Crystal & System & Theory & Remark & Result \\
\hline
single neon atom on a suspended graphene membrane with one carbon atom missing & at the transition state for permeation & r2SCAN+rVV10 & a lower path may be missing & separation from the middle plane of the host sheet 0.29 Å; distance to the defect center projected onto the sheet plane 0.24 Å; Bader effective charge of Ne -0.01 e; shortest distance between the guest Ne and the C atoms of the sheet 1.79 Å; guest-induced pore widening (mean lateral shift of the nearest atoms away from the guest) 0.49 Å; maximum displacement of the membrane atoms 1.22 Å \\
one V atom on free-standing pristine monolayer 1T-TiS2 & at the transition state for passing through & r2SCAN+rVV10 & - & magnitude of z relative to the sheet midplane 0.26 Å \\
one Pb atom on free-standing pristine monolayer 1T-PtS2 & where it lands & r2SCAN+rVV10 & this method missed its lab check & magnitude of z relative to the sheet midplane 3.19 Å \\
one Cd atom on a perfect, vacancy-free 1T-HfS$_2$ ML sheet (freestanding) & at the saddle point for penetration through the sheet & r2SCAN+rVV10 & - & magnitude of z relative to the sheet midplane 0.03 Å; Q$_B$(Cd) 0.72 e; nearest-neighbor Cd–S distance 2.41 Å; nearest-neighbor Cd–Hf distance 2.67 Å; deformation energy, E$_{def}$, of the 2D sheet 4.66 eV \\
one Ne atom on a free-standing trigonal-prismatic (1H) MoS$_2$ monolayer with one missing S in each face at the closest possible spacing & at the transition state for permeation & r2SCAN+rVV10 & bonds of the sheet break open & separation from the middle plane of the host sheet 0.00 Å; distance to the defect center projected onto the sheet plane 0.15 Å; Bader effective charge of Ne -0.09 e; shortest distance between the guest Ne and the Mo atoms of the sheet 2.23 Å; guest-induced pore widening (mean lateral shift of the nearest atoms away from the guest) 0.63 Å; maximum displacement of the membrane atoms 0.69 Å \\
one Se atom on a free-standing trigonal-prismatic (1H) MoS$_2$ monolayer with one missing S in each face at the closest possible spacing & at the transition state for permeation & r2SCAN+rVV10 & bonds of the sheet break open & separation from the middle plane of the host sheet 0.00 Å; Bader effective charge of Se -0.58 e; on-site magnetic moment of Se within the PAW radius 0.07 μ_B; shortest distance between the guest Se and the Mo atoms of the sheet 2.29 Å; maximum displacement of the membrane atoms 0.66 Å; membrane deformation energy 4.26 eV \\
isolated Ta atom on suspended defect-free single-layer 2H-WSe$_2$, strained 6% biaxially in tension & at the saddle point for penetration through the sheet & r2SCAN+rVV10 & - & magnitude of z relative to the sheet midplane 2.77 Å; Q$_B$(Ta) 0.95 e; nearest-neighbor Ta–Se distance 2.48 Å; nearest-neighbor Ta–W distance 2.76 Å; deformation energy, E$_{def}$, of the 2D sheet 0.59 eV \\
isolated Ti atom on suspended defect-free single-layer 2H-MoS$_2$, strained 4% biaxially in tension & at its most stable site & r2SCAN+rVV10 & - & magnitude of z relative to the sheet midplane 0.00 Å; Q$_B$(Ti) 1.50 e; Ti magnetic moment (Hirshfeld) 0.08 μ_B; total magnetic moment 0.0 μ_B; nearest-neighbor Ti–S distance 2.36 Å; nearest-neighbor Ti–Mo distance 2.51 Å \\
one Ru adatom on free-standing monolayer 1H-MoS$_2$ with a pore made by emptying the three S columns around one ring & at its most stable site & r2SCAN+rVV10 & - & magnitude of z relative to the sheet midplane 0.98 Å; Q$_B$(Ru) -0.31 e; Ru magnetic moment (Hirshfeld) 0.00 μ_B; total magnetic moment 0.0 μ_B; nearest-neighbor Ru–Mo distance 2.20 Å; nearest-neighbor Ru–S distance 2.32 Å \\
one Re adatom on free-standing monolayer 1H-MoS$_2$ with a pore made by emptying the three S columns around one ring & at its adsorption site & r2SCAN+rVV10 & this method missed its lab check & magnitude of z relative to the sheet midplane 1.28 Å \\
one Zr atom on free-standing monolayer 1H-MoTe2 with two Te vacancies, one in each face and as close as they can be & at the transition state for passing through & r2SCAN+rVV10 & - & magnitude of z relative to the sheet midplane 1.42 Å; Q$_B$(Zr) 1.26 e; Zr magnetic moment (Hirshfeld) 0.17 μ_B; total magnetic moment 0.0 μ_B; nearest-neighbor Zr–Mo distance 2.70 Å; nearest-neighbor Zr–Te distance 2.96 Å \\
one Si atom on free-standing graphene with a trivacancy & at the transition state for permeation & r2SCAN+rVV10 & bonds of the sheet break open; the top is no saddle, but the path's highest minimum & separation from the middle plane of the host sheet 0.10 Å; Bader effective charge of Si 2.46 e; on-site magnetic moment of Si within the PAW radius 0.00 μ_B; shortest distance between the guest Si and the C atoms of the sheet 1.73 Å; maximum displacement of the membrane atoms 0.49 Å; membrane deformation energy 1.81 eV \\